- Eu3Ni7B2 in R-3m, No. 166: r²SCAN net magnetic moment 1.74 μB per atom
- Ni3CoO4 in R-3m, No. 166: r2SCAN+U density 6.69 g/cm³, energy above competing phases 2 meV/atom
- lautite (CuAsS) in Pnma: HSE06 theoretical least direct gap 0.87 eV, theoretical band gap with spin-orbit coupling 0.57 eV, density 4.80 g/cm³, energy above competing phases -33 meV/atom [experiment: CuAsS (lautite, Pna21): density 4.9 g/cm³ (measured)]
- Sc18Co8Ga4GeSi in P4/mmm, No. 123: r²SCAN volume 17.8 Å³ per atom
- Pd3B in Pnma, No. 62: r²SCAN net magnetic moment 0.00 μB per atom
- K2Hf3Pd9As3P4 in P21/m, (100) surface: r2SCAN+rVV10 surface energy 0.88 J/m²
- Th2O3Te in P4/nmm, No. 129: r2SCAN+rVV10 density 9.36 g/cm³, energy above competing phases 8 meV/atom, cohesive energy 7.54 eV/atom
- TiNiRh2 in P4/mmm, (111) surface: r²SCAN work function 4.73 eV
- CuBe2InTe4 in I-4: r2SCAN+rVV10 net magnetic moment 0.00 μB per atom
- Zr2O3S in P2_1, No. 4: r²SCAN bulk modulus 127 GPa
- BaSr3Te4 in Pm-3m, No. 221: the study of doping limits (r2SCAN, against HSE06's band edges) p-type doping limit above the valence-band top -0.19 eV, n-type doping limit below the conduction-band bottom -1.20 eV, higher doping limit -0.19 eV
- PdPt3Pb4 in P6_3/mmc, No. 194: r²SCAN shear modulus 33 GPa, Young's modulus 90 GPa
- Ga3Al4SbAs6 in R3, No. 146: HSE06 net magnetic moment 0.00 μB per atom
- InGa2Hf3Se9 in P-31m: r2SCAN+rVV10 formation energy -1.18 eV per atom
- SrMnGe in P4/nmm, No. 129: r²SCAN net magnetic moment 0.00 μB per atom
- Nd3Cu2GeTaTe4S3O28 in P1, No. 1: r2SCAN+U formation energy -1.99 eV per atom